Simulation summary

formula; symmetry; functional; remark; result
Pd2Pt3Cu3; C2/m; r²SCAN; -; "elastic constant (C11) 296 GPa; elastic constant (C12) 135 GPa; elastic constant (C13) 180 GPa; elastic constant (C22) 280 GPa; elastic constant (C23) 180 GPa; elastic constant (C33) 271 GPa"
BaCu2O4; I41/a; r²SCAN; -; elastic constant (C16) -16.4 GPa
Ba3P3N7; No. 13; r²SCAN; -; "elastic constant (C44) 23.1 GPa; elastic constant (C55) 75.4 GPa; elastic constant (C66) 37.3 GPa; elastic constant (C15) -14.3 GPa; elastic constant (C25) 9.1 GPa; elastic constant (C35) -25.4 GPa"
Mn2Hf3S8; No. 12; r²SCAN; -; elastic constant (C46) 1.4 GPa
CrCo6Al5; Cmmm; r²SCAN; -; "elastic constant (C11) 368 GPa; elastic constant (C12) 51.0 GPa; elastic constant (C13) 128 GPa; elastic constant (C22) 373 GPa; elastic constant (C23) 123 GPa; elastic constant (C33) 335 GPa"
Sr5Sn3F; No. 140; r²SCAN; -; "elastic constant (C11) 66.8 GPa; elastic constant (C12) 17.4 GPa; elastic constant (C13) 22.6 GPa; elastic constant (C33) 51.1 GPa; elastic constant (C44) 27.4 GPa; elastic constant (C66) 25.9 GPa"
Zr2AgSn; No. 123; r²SCAN; -; "elastic constant (C11) 133 GPa; elastic constant (C12) 87.1 GPa; elastic constant (C13) 101 GPa; elastic constant (C33) 145 GPa; elastic constant (C44) 73.9 GPa; elastic constant (C66) 17.9 GPa"
LaFeBN; P4/nmm; r²SCAN; -; "elastic constant (C11) 218 GPa; elastic constant (C12) 163 GPa; elastic constant (C13) 71.5 GPa; elastic constant (C33) 233 GPa; elastic constant (C44) 70.4 GPa; elastic constant (C66) 135 GPa"
C3H4KN3O4; No. 12; r2SCAN+rVV10; -; "elastic constant (C44) 2.4 GPa; elastic constant (C55) 25.2 GPa; elastic constant (C66) 4.2 GPa; elastic constant (C15) 20.1 GPa; elastic constant (C25) 1.2 GPa; elastic constant (C35) 6.3 GPa"
HfTaNb6; Amm2; r²SCAN; -; "elastic constant (C11) 212 GPa; elastic constant (C12) 148 GPa; elastic constant (C13) 151 GPa; elastic constant (C22) 227 GPa; elastic constant (C23) 121 GPa; elastic constant (C33) 218 GPa"
MnMoF5; C2/c; r2SCAN+U; elastically unstable; "elastic constant (C44) 1.2 GPa; elastic constant (C55) 47.2 GPa; elastic constant (C66) 5.2 GPa; elastic constant (C15) 45.5 GPa; elastic constant (C25) -17.8 GPa; elastic constant (C35) -12.7 GPa"
CuMg2AlSe4; No. 121; r²SCAN; -; "elastic constant (C11) 75.1 GPa; elastic constant (C12) 48.9 GPa; elastic constant (C13) 49.5 GPa; elastic constant (C33) 79.9 GPa; elastic constant (C44) 29.1 GPa; elastic constant (C66) 33.2 GPa"
Sc4Ru3Al; No. 166; r²SCAN; -; "elastic constant (C11) 195 GPa; elastic constant (C12) 109 GPa; elastic constant (C13) 92.9 GPa; elastic constant (C33) 214 GPa; elastic constant (C44) 60.1 GPa; elastic constant (C14) -9.0 GPa"
BaAuBi; No. 194; r2SCAN+rVV10; -; "elastic constant (C11) 106 GPa; elastic constant (C12) 50.4 GPa; elastic constant (C13) 21.9 GPa; elastic constant (C33) 55.7 GPa; elastic constant (C44) 23.6 GPa"
NiPdCuZn; No. 216; r²SCAN; -; "elastic constant (C11) 204 GPa; elastic constant (C12) 160 GPa; elastic constant (C44) 98.7 GPa"
W3MoSe4S4; P3m1; r2SCAN+rVV10; -; "elastic constant (C11) 224 GPa; elastic constant (C12) 50.2 GPa; elastic constant (C13) 10.7 GPa; elastic constant (C33) 49.5 GPa; elastic constant (C44) 16.1 GPa; elastic constant (C14) 0.0 GPa"